Calculated properties

crystal & symmetry & system & method & remark & result \\
\hline
tetragonal LiCu3 & I4/mmm & -1% equibiaxial strain in (110) & PET-MAD-S 1.6 (machine-learned potential) & - & elastic strain energy 1.383 meV/atom; ⟨σ∥⟩ (tension positive) -1.923 GPa \\
ScSbSeTe2 & - & two-dimensional crystal, biaxial strain ε∥ = +4% & LDA & doubtful & ionisation energy 5.6 eV \\
DyFe4Si2 & Pmn21 & - & PBE & - & cell length a 3.750 Å; b 7.165 Å; lattice parameter c 7.046 Å \\
trigonal In5GaN6 & P3m1 & - & PBE & - & cell length a 3.524 Å; lattice parameter c 17.16 Å; crystal density 6.548 g/cm³; mean nearest-neighbour distance 2.126 Å \\
zinc-blende aluminum phosphide & F-43m & - & PBE & - & volume per atom 21 Å^3/atom \\
monoclinic NbMo3N4 & C2/m & - & PBE & - & formation energy -0.5 eV per atom \\
cubic SrYZnTaO6 & F-43m & - & r²SCAN & - & calculated direct gap Eg,dir 3.410 eV \\
orthorhombic Ba2ScNbO6 & Pmm2 & +2.4% equibiaxial strain in (010) & PBEsol & doubtful & electron band mass 1.08 m0 \\
W3Al & Pm-3n & - & PBEsol & - & volume per atom 15 Å^3/atom \\
monoclinic Ce3TiO8 & C2/m & - & MACE-MPA-0+D3(BJ) (machine-learned potential) & - & Hill-averaged shear modulus GH 53.52 GPa; Hill-averaged Young's modulus 147.6 GPa; Voigt-Reuss-Hill Poisson ratio ν_VRH 0.379; polycrystalline longitudinal sound velocity 6.413 km s⁻¹; transverse elastic wave velocity in the polycrystal 2.830 km s⁻¹; Debye temperature derived from elastic moduli 411.5 K \\
BiVTe3 & - & sheet & r²SCAN+D3(BJ) & doubtful & ionisation energy 4.7 eV \\
Li2FeP2S6 & P312 & - & PBEsol+U & - & largest atomic spin magnetic moment 3.676 Bohr magnetons \\
monoclinic InGa5P6 & Cm & - & r²SCAN & - & reciprocal of the direction-averaged inverse hole effective mass 0.273 m0 \\
WMoO6 & - & two-dimensional crystal, uniaxial ε = +1.5% along the shortest lattice translation & revTPSS & doubtful & electron affinity (EA) 6.9 eV \\
tetragonal Pb2SnTiO6 & P4mm & uniaxial [100] strain of -2% & PBEsol & - & elastic strain energy 3.563 meV/atom; applied uniaxial stress (σ > 0 for tension) -4.138 GPa \\
trigonal SnSi3 & P3m1 & - & LAK & - & volume per atom 24 Å^3/atom \\
orthorhombic NdGeSi & Imma & -4.5% equibiaxial strain in (001) & PET-OMat-S (machine-learned potential) & doubtful: it relaxed to a cell whose proportions differ from the given one's by over 8% & elastic strain energy 30.01 meV/atom; ⟨σ∥⟩ (tension positive) -5.698 GPa \\
trigonal GeSi7C8 & P3m1 & - & HSE06@PBE & - & calculated direct gap Eg,dir 3.917 eV \\
antifluorite potassium selenide & - & - & GW (G0W0 from PBE) & - & calculated direct gap Eg,dir 4.133 eV \\
beta-RuTa & - & - & PBE & - & mean density of states in a window of roughly ±0.2 eV centred on EF 1.557 states/eV per atom; mean magnitude of the group velocity on the Fermi surface 3.343 10⁵ m/s \\
trigonal Zr2TiS6 & P-3m1 & - & MACE-MPA-0 (machine-learned potential) & - & Hill-averaged shear modulus GH 51.13 GPa; Hill-averaged Young's modulus 129.3 GPa; C11 250.5 GPa; C12 54.99 GPa; C13 26.89 GPa; C33 143.7 GPa \\
RbTlTe2 & P63/mmc & - & PBEsol & - & lowest optical-branch frequency at the BZ center (negative for an imaginary mode) 21.30 cm⁻¹ \\
rhombohedral In2Ga2Sb3P & R3m & -1% equibiaxial strain in (0001) & PBEsol+D3(BJ) & doubtful: it includes the strain energy of another functional's geometry & elastic strain energy -9.024 meV/atom \\
trigonal lanthanum scandate & P3m1 & - & PBE & - & electron band mass 1.04 m0 \\
cubic NiSnC & F-43m & - & PBEsol & - & mean density of states in a window of roughly ±0.2 eV centred on EF 0.420 states/eV per atom; mean magnitude of the group velocity on the Fermi surface 5.170 10⁵ m/s \\
cubic Co3N4 & Fd-3m & using the Co3O4 cell parameters & r²SCAN & doubtful & mean density of states in a window of roughly ±0.4 eV centred on EF 0.753 states/eV per atom \\
tetragonal In3P2As & I-4m2 & - & PET-OMat-S (machine-learned potential) & - & C44 38.99 GPa; Voigt-Reuss-Hill Poisson ratio ν_VRH 0.270; hardness (Vickers, empirical estimate) 4.435 GPa; polycrystalline longitudinal sound velocity 4.383 km s⁻¹; transverse elastic wave velocity in the polycrystal 2.462 km s⁻¹; Debye temperature derived from elastic moduli 270.3 K \\
rhombohedral strontium zirconate & R3m & - & GW (G0W0 from PBE) & - & calculated direct gap Eg,dir 5.440 eV \\
monoclinic Cu2CdSnO4 & C2/m & - & MACE-MPA-0 (machine-learned potential) & without LO-TO splitting & maximum zone-center phonon frequency (no LO-TO splitting) 586 cm⁻¹ \\
NiCu & Pmma & - & LAK & doubtful: it includes the strain energy of another functional's geometry & relative energy E_rel (reference: P-6m2 ordering) 23.45 meV/atom \\
antimony & - & two-dimensional crystal & r²SCAN & doubtful: it relaxed to a cell whose proportions differ from the given one's by over 8% & average two-dimensional elastic modulus E2D 24.49 N/m \\
tetragonal SrCo2Ge2 & I4/mmm & - & PBEsol & - & calculated electronic band gap 0.0 eV \\